Computed values

HSE run on Ba3YBi3 intermetallic (space group Cmce) finished: calculated band gap = 1.27 eV
r²SCAN run on NbGe (niobium germanide) (space group P213) finished: formation energy = -0.39 eV per atom
G₀W₀@r²SCAN run on RbB4CN3 (space group Cmcm), start: r²SCAN finished: least direct gap by G0W0 from r2SCAN = 2.88 eV, excess of the least direct gap over the band gap by G0W0 from r2SCAN = 0.00 eV
the study of a defect (r²SCAN, against HSE06's band edges) run on Ba3SiO (space group Pnma), H(i) defect finished: defect's formation energy in mid-gap, under the growth that favours it = 0.48 eV